Computed values

| Crystal | Case | Theory | Remark | Result |
|---|---|---|---|---|
| rearranged NH2- and NH-terminated amorphous Si3N4 surface in which 2.6 NH2 groups per nm² have been replaced by bromine | reaction NH2(surface) + 1/2 Br2(g) → Br(surface) + 1/2 N2(g) + H2(g), cell area 1.16 nm² | rev-vdW-DF2//r²SCAN+rVV10 | not checked against measurements; its edge-sharing tetrahedra may be unusually reactive; one patch of a glass that a learned potential made | mean ΔE_rxn from zero up to this coverage 0.05 eV |
| monoclinic HfO2(-111) bearing 2.3 terminal and 2.3 bridging OH groups per nm², after uptake of 1.5 HF per nm² | reaction HF(g) → HF(surface, split or whole), cell area 1.31 nm² | r²SCAN+rVV10 | not checked against measurements | mean ΔE_rxn from zero up to this coverage -1.92 eV; ΔEr averaged over the coverage interval starting at 0.8 nm⁻² and ending at this coverage -1.81 eV |
| Si(100)-p(2×2) + 10.2 Br/nm², adsorbed on the bare buckled-dimer surface | reaction 1/2 Br2(g) → Br(surface), cell area 1.18 nm² | RPBE//r²SCAN+rVV10 | r2SCAN+rVV10 missed its lab check on metals; a rebuilt layer, which a real surface needn't reach | mean ΔE_rxn from zero up to this coverage -1.36 eV; ΔEr averaged over the coverage interval starting at 8.5 nm⁻² and ending at this coverage -0.81 eV |
| initially bare Al(110), after adsorbing 1.1 I per nm² | reaction I(g) → I(surface), 0.90 nm² cell | rev-vdW-DF2//r²SCAN+rVV10 | r2SCAN+rVV10 missed its lab check | mean ΔE_rxn from zero up to this coverage -2.70 eV |
| clean Cu(100) surface after uptake of 7.9 Cl atoms/nm² | reaction Cl(g) → Cl(surface), cell area 1.01 nm² | rev-vdW-DF2//r²SCAN+rVV10 | r2SCAN+rVV10 missed its lab check | mean ΔE_rxn from zero up to this coverage -3.46 eV |
| initially bare wurtzite ZnO(10-10), after adsorbing 17.9 H per nm² | reaction 1/2 H2(g) → H(surface), 1.34 nm² cell | r²SCAN+rVV10 | not checked against measurements; a rebuilt layer, which a real surface needn't reach | mean ΔE_rxn from zero up to this coverage -0.16 eV; ΔEr averaged over the coverage interval starting at 11.9 nm⁻² and ending at this coverage 0.09 eV |
| Cl-adsorbed InP(110) (θ = 4.1 Cl/nm², initially adsorbate-free surface) | reaction HCl(g) → Cl(surface) + 1/2 H2(g), cell area 1.47 nm² | r²SCAN+rVV10 | this method missed its lab check on metals; a rebuilt layer, which a real surface needn't reach | mean ΔE_rxn from zero up to this coverage -1.07 eV |
| α-quartz SiO2(0001) with 9.7 geminal silanols per nm², after adsorbing 0.7 HF per nm² | reaction HF(g) → HF(surface, split or whole), 1.44 nm² cell | (RPA+rSE)@PBEsol//r²SCAN+rVV10 | not checked against measurements | mean ΔE_rxn from zero up to this coverage -0.71 eV |
| clean Pt(111) surface after uptake of 3.7 H atoms/nm² | reaction H(g) → H(surface), cell area 0.80 nm² | rev-vdW-DF2//r²SCAN+rVV10 | r2SCAN+rVV10 missed its lab check; r2SCAN+rVV10's magnetism here may be an artefact | mean ΔE_rxn from zero up to this coverage -2.90 eV |
| F-substituted a-InGaZnO4 (initially bare, 6.0 O nm⁻² replaced, 2 F for each) | reaction O(surface) + F2(g) → 2 F(surface) + 1/2 O2(g), cell area 1.16 nm² | RPBE//r²SCAN+rVV10 | not checked against measurements; one patch of a glass that a learned potential made | mean ΔE_rxn from zero up to this coverage -4.24 eV |
| initially bare a-Al2O3 with 0.9 HCl adsorbed per nm² | reaction HCl(g) → HCl(surface, split or whole), cell area 1.11 nm² | r²SCAN+rVV10 | not checked against measurements; a rebuilt layer, which a real surface needn't reach; one patch of a glass that a learned potential made | mean ΔE_rxn from zero up to this coverage -2.59 eV |
| initially bare TiN(100), after adsorbing 5.6 F per nm² | reaction HF(g) → F(surface) + 1/2 H2(g), 0.71 nm² cell | r²SCAN+rVV10 | not checked against measurements | mean ΔE_rxn from zero up to this coverage -1.72 eV |
| fluorinated bixbyite In2O3(111) with 3.4 bridging F/nm², after substituting 2 F for each of 1.7 O/nm² | reaction O(surface) + F2(g) → 2 F(surface) + 1/2 O2(g), cell area 1.78 nm² | rev-vdW-DF2//r²SCAN+rVV10 | not checked against measurements | mean ΔE_rxn from zero up to this coverage -4.19 eV |